DFT results

According to r2SCAN+rVV10, Na₂PbHf₂Te₆ [C2/m] has a field gradient Vzz (Na) of -0.094 ×10²¹ V/m², a field gradient's asymmetry (Na) of 0.83, a quadrupole coupling size (Na) of 0.237 MHz, a highest NQR line (Na) of 0.132 MHz, a field gradient Vzz (Pb) of -7.81 ×10²¹ V/m² and a field gradient's asymmetry (Pb) of 0.29. According to r2SCAN+rVV10, K2Ti(OH)6 [R-3] has a field gradient Vzz (H) of 4.42 ×10²¹ V/m², a field gradient's asymmetry (H) of 0.03, a quadrupole coupling size (H) of 0.305 MHz and a highest NQR line (H) of 0.231 MHz. At the DFT (r2SCAN) level, Ag₃In₅ [P6₃/mcm] shows a field gradient Vzz (Ag) of 1.09 ×10²¹ V/m² and a field gradient's asymmetry (Ag) of 0.75. At the DFT (r2SCAN) level, La₂PdAl₂ [C2/m] shows a field gradient Vzz (Pd) of 2.82 ×10²¹ V/m², a field gradient's asymmetry (Pd) of 0.65, a quadrupole coupling size (Pd) of 45.0 MHz and a highest NQR line (Pd) of 12.6 MHz. At the DFT (r2SCAN) level, FeInZrS₃ [Cmcm] shows a field gradient Vzz (Fe) of 3.30 ×10²¹ V/m², a field gradient's asymmetry (Fe) of 0.41, a field gradient Vzz (In) of -2.26 ×10²¹ V/m², a field gradient's asymmetry (In) of 0.94, a quadrupole coupling size (In) of 42.2 MHz and a highest NQR line (In) of 6.50 MHz. At the DFT (r2SCAN) level, Ni21Sb2P6 [Fm-3m] shows a field gradient Vzz (Sb) of 0.00 ×10²¹ V/m², a field gradient Vzz (P) of 1.79 ×10²¹ V/m² and a field gradient's asymmetry (P) of 0.00. According to r2SCAN+rVV10, CaLa₂Te₄ [Cmcm] has a field gradient Vzz (Ca) of 2.32 ×10²¹ V/m², a field gradient's asymmetry (Ca) of 0.53, a quadrupole coupling size (Ca) of 2.29 MHz, a highest NQR line (Ca) of 0.476 MHz, a field gradient Vzz (La) of -2.59 ×10²¹ V/m² and a field gradient's asymmetry (La) of 0.25. At the DFT (r2SCAN) level, Mg2Ir5GaB2 [P4/mbm] shows a field gradient Vzz (Mg) of 0.50 ×10²¹ V/m², a field gradient's asymmetry (Mg) of 0.93, a quadrupole coupling size (Mg) of 2.42 MHz, a highest NQR line (Mg) of 0.648 MHz, a field gradient Vzz (Ga) of 4.62 ×10²¹ V/m² and a field gradient's asymmetry (Ga) of 0.00.